DFT results

r²SCAN run on CdIn2S4 (Fd-3m), (110) surface, ending in half a plane of S over half a plane of In, half a plane of S and CdInS2 finished: outward relaxation of surface S atoms relative to the slab center = 0.20 Å
r²SCAN run on AuCu3-type ScGa3(111) slab, outermost layer ScGa3, subsurface ScGa3 finished: outward relaxation of surface Sc atoms relative to the slab center = -0.07 Å, outward relaxation of surface Ga atoms relative to the slab center = 0.21 Å
r²SCAN run on cubic Gd3ScO(110) slab (Pm-3m), outermost layer a half-occupied layer of GdScO, subsurface 2 Gd finished: outward relaxation of surface Sc atoms relative to the slab center = -0.18 Å, outward relaxation of surface Gd atoms relative to the slab center = 0.04 Å, outward relaxation of surface O atoms relative to the slab center = -1.33 Å
r²SCAN+rVV10 run on triclinic C10H20CaN2O8S2(112) slab (P-1), outermost layer O, subsurface H finished: outward relaxation of surface O atoms relative to the slab center = 0.19 Å
r²SCAN+U run on monoclinic CuNiF4(010) slab (P2_1/c), outermost layer 2 F, subsurface CuNi finished: outward relaxation of surface F atoms relative to the slab center = 0.05 Å
r²SCAN run on trigonal BaZn2F6(10-10) slab (P-31m), outermost layer 2 F, subsurface Zn finished: outward relaxation of surface F atoms relative to the slab center = 0.03 Å
r²SCAN run on trigonal HfCu2P2(10-12) slab (P-3m1), outermost layer P, subsurface Cu finished: outward relaxation of surface P atoms relative to the slab center = 0.07 Å
r²SCAN+rVV10 run on BaSn2S5 (Pccn), (010) surface, ending in half a plane of BaS over S finished: outward relaxation of surface Ba atoms relative to the slab center = -0.38 Å, outward relaxation of surface S atoms relative to the slab center = 0.02 Å
r²SCAN run on tetragonal Ba5Sr4In4(100) slab (I4/m), outermost layer a half-occupied layer of Ba, subsurface BaSrIn finished: outward relaxation of surface Ba atoms relative to the slab center = -0.01 Å
r²SCAN run on trigonal TbH3(10-10) slab (P-3c1), outermost layer H, subsurface TbH2 finished: outward relaxation of surface H atoms relative to the slab center = -0.26 Å
r²SCAN run on orthorhombic LiWSbO6(110) slab (Pbcn), outermost layer LiO, subsurface O finished: outward relaxation of surface O atoms relative to the slab center = -0.19 Å, outward relaxation of surface Li atoms relative to the slab center = -0.45 Å
r²SCAN run on Lu2ZnO4 (C2/m), (100) surface, ending in O over O and Lu finished: outward relaxation of surface O atoms relative to the slab center = -0.12 Å
r²SCAN+U run on Sr2CoWO6 (P-1), (1-10) surface, ending in half a plane of Co over SrO2 finished: outward relaxation of surface Co atoms relative to the slab center = -0.56 Å
r²SCAN+rVV10 run on monoclinic SnGeS3(100) slab (P2_1/c), outermost layer S, subsurface Ge finished: outward relaxation of surface S atoms relative to the slab center = 0.10 Å
r²SCAN+rVV10 run on monoclinic In6Se7(100) slab (P2_1/m), outermost layer InSe, subsurface Se finished: outward relaxation of surface Se atoms relative to the slab center = 0.38 Å, outward relaxation of surface In atoms relative to the slab center = 0.02 Å
r²SCAN run on ScTaGe (P4/nmm), (100) surface, ending in ScTaGe over ScTaGe finished: outward relaxation of surface Sc atoms relative to the slab center = -0.12 Å, outward relaxation of surface Ta atoms relative to the slab center = -0.06 Å, outward relaxation of surface Ge atoms relative to the slab center = -0.04 Å